DFT results

According to MACE-MPA-0 (machine-learned potential), Ca4Bi4O8IBrCl2 (Cm) (remark: doubtful: the cell and its end members may not have kept one structure) has a ΔH_mix relative to Ca₄Bi₄O₈IBr₃ (Cm) and Ca₄Bi₄O₈ICl₃ (Cm) of 1.308 meV/atom.